## LiNiO$_2$ [I4$_1$/amd, #141]
r²SCAN+U results
volume: 8.2 Å³/atom

## Ag$_4$AsSe$_4$Cl [P4/n, #85]
r2SCAN meta-GGA results
density: 5.79 g/cm³
energy above competing phases: 25 meV/atom
cohesive energy: 2.78 eV/atom

## ZnAl2SiN4 [Pmn21], temperature: 300
Boltzmann equation in r²SCAN results
mean lattice thermal conductivity at 300 K by the Boltzmann equation in r2SCAN: 69.87 W/(m K)
lattice thermal conductivity in r2SCAN at 300 K in the worst direction: 61.2 W/(m K)
ratio of the best direction's lattice thermal conductivity to the worst's at 300 K by the Boltzmann equation in r2SCAN: 1.26
mean width of the phonons, as a share of their frequency, at 300 K by the Boltzmann equation in r2SCAN: 0.46 %
share of the lattice thermal conductivity that is tunnelling between modes at 300 K by the Boltzmann equation in r2SCAN: 0.29 %

## LaRh$_3$O$_6$ [C2/m, #12], temperature: 300
r2SCAN meta-GGA results
lattice thermal conductivity along c at 300 K by the Boltzmann equation in r2SCAN: 9.58 W/(m K)

## CuMg$_3$O$_4$ [I4/mmm, #139], temperature: 300
Boltzmann equation in PET-MAD, on a structure that the potential relaxed and DFT didn't results
mean lattice thermal conductivity at 300 K by the Boltzmann equation in a learned potential: 18.67 W/(m K)
lattice thermal conductivity in its best direction at 300 K by the Boltzmann equation in a learned potential: 20.09 W/(m K)
lattice thermal conductivity in its worst direction at 300 K by the Boltzmann equation in a learned potential: 15.83 W/(m K)
ratio of the best direction's lattice thermal conductivity to the worst's at 300 K by the Boltzmann equation in a learned potential: 1.27
mean lattice thermal conductivity with one isotope of each element at 300 K by the Boltzmann equation in a learned potential: 19.10 W/(m K)
mean width of the phonons, as a share of their frequency, at 300 K by the Boltzmann equation in a learned potential: 2.20 %

## monoclinic In$_2$Ge$_2$O$_7$
HSE06 hybrid DFT results
magnetic moment: 0.00 μB/atom

## Ti$_5$Pt$_3$ [P6$_3$/mcm, #193], start: r²SCAN
G0W0@r²SCAN results
lifetime of electrons at 2 eV by G0W0: 2.9 fs
inelastic mean free path of electrons at 2 eV by G0W0: 0.5 nm
lifetime of holes at 2 eV by G0W0: 3.2 fs
inelastic mean free path of holes at 2 eV by G0W0: 1.1 nm
inelastic mean free path of electrons at 5 eV by G0W0: 0.4 nm

## LiSi$_7$B$_6$ [Cmce, #64]
time-dependent r²SCAN results
main peak of electron energy loss by TDDFT: 18.3 eV

## KNa3Ba4Mg4Ga4Se16 [I-4]
r2SCAN meta-GGA results
magnetic moment: 0.00 μB/atom

## RuP$_4$ [C2/c, #15]
HSE06 hybrid DFT results
calculated least direct gap: 2.02 eV
measured: RuP4 (r, CdP4 type, P21/c): band gap 0.38 eV (powder, 300 to 500 K, thermal gap, twice the resistivity activation energy, resistivity vs temperature)

## Cs$_4$Te$_3$S$_3$ [P2$_1$, #4]
a fit to the RPA's screening (on r²SCAN's bands) results
inverse range of the screening: 1.13 Å⁻¹

## Be$_2$Si$_3$CN$_4$ [Cmc2$_1$, #36]
MPB, on r²SCAN with the gap of HSE06 results
shortest wavelength at which a waveguide's dispersion is anomalous: 491 nm